DFT results

Crystal & Functional & Remark & Result \\
\hline
Im-3m Cs(110) on Fddd Sc2Se3(111) & r²SCAN+rVV10 & this method failed a lab check: work of separation & ideal work of separation 0.89 J/m^2 \\
Pnma NaMgF3(010) on Pm-3m SrTiO3(100) & r²SCAN+rVV10 & - & ideal work of separation 2.01 J/m^2; closest atomic contact across the interface 1.98 Å; dipole potential step across the interface 0.89 eV \\
Co(0001) on top of HfO2(100) (polar orthorhombic hafnia type) & r²SCAN+rVV10 & this method failed a lab check: a work of adhesion's change between two substrates & ideal work of separation 1.40 J/m^2; metal–substrate work of adhesion Wa (not exceeding 2σ_metal) 1.40 J/m^2; Young contact angle θY 117 deg \\
P63/mmc GaSe(0001) on C2/m Zn2V2O7(021) & r²SCAN+rVV10 & - & ideal work of separation 0.21 J/m^2; closest atomic contact across the interface 2.86 Å; dipole potential step across the interface -0.29 eV \\
ZrSi2(010) [Cmcm]/HfO2(111) [Fm-3m] & r²SCAN+rVV10 & this method failed a lab check: work of separation & ideal work of separation 1.52 J/m^2 \\
PdHg(110) [P4/mmm]/GeS(100) [Pnma] & r²SCAN+rVV10 & this method failed a lab check: work of separation & ideal work of separation 1.17 J/m^2 \\
CrGeTe3(0001) [R-3]/AgScSe2(10-10) [P-3m1] & r²SCAN+rVV10 & - & ideal work of separation 0.27 J/m^2; closest atomic contact across the interface 3.66 Å; dipole potential step across the interface -0.12 eV \\
Co3O4(100) [Fd-3m]/MgSiAs2(001) [I-42d] & r²SCAN+rVV10 & - & ideal work of separation 3.21 J/m^2; closest atomic contact across the interface 1.67 Å; dipole potential step across the interface 0.24 eV \\
Sn(101) [I4_1/amd]/Rb2PtCl6(111) [Fm-3m] & r²SCAN+rVV10 & this method failed a lab check: work of separation & ideal work of separation 0.33 J/m^2 \\
Al(001) on top of orthorhombic perovskite-structured YAlO3(001) & r²SCAN+rVV10 & this method failed a lab check: a work of adhesion's change between two substrates & ideal work of separation 1.43 J/m^2; metal–substrate work of adhesion Wa (not exceeding 2σ_metal) 1.43 J/m^2; Young contact angle θY 79 deg \\
P-4m2 InGaSb2(100) [zincblende (110)] on P-4m2 CdZnTe2(100) [zincblende (110)] & r²SCAN+rVV10 & - & work of separation W_sep 0.98 J/m^2; minimum atom–atom separation across the interface 2.61 Å; potential energy step across the interfacial dipole layer -0.06 eV \\
Sb2AsS2(20-1) [C2/m]/BaTiO3(11-20) [R3m] & r²SCAN+rVV10 & - & ideal work of separation 0.53 J/m^2; closest atomic contact across the interface 2.52 Å; dipole potential step across the interface 0.68 eV \\